Calculated properties

* CsH3Zn2S2O10 in C2/m: r2SCAN volume 12.6 Å³/atom
* Zr5HfC3N3 in Cm, under biaxial strain of -1.2% in the (001) plane: PBEsol density of states within about 0.4 eV of the Fermi level 0.301 states/eV per atom, energy relative to the unstrained cell 5.750 meV/atom, mean in-plane stress, positive in tension -6.305 GPa
* AlScAgLiSe4 in Ama2: PBE0 (remark: doubtful: it includes the strain energy of another functional's geometry) energy relative to the I-4 order 78.60 meV/atom
* AgCaSb in Pnma, under biaxial strain of +0.5% in the (001) plane: HSE06 calculated smallest direct gap 0.854 eV, median energy of the optical transitions 3.370 eV, energy relative to the unstrained cell 0.213 meV/atom, mean in-plane stress, positive in tension 0.446 GPa
* ordered Ba0.5Sr0.5RuO3 in Imm2: PBEsol calculated band gap 0.00 eV
* MoHf4Se8Te2 in P3m1: r2SCAN+rVV10 density 7.451 g/cm³, mean distance to the nearest neighbour 2.670 Å, lattice constant a 3.723 Å, lattice constant c 31.51 Å, mean distance from the Mo site to its 6 nearest neighbours 2.608 Å
* Pt2RhAl5 in P3m1: r2SCAN volume 15.1 Å³/atom
* YScN2 in C2/m: PBEsol energy relative to the C2 order -0.229 meV/atom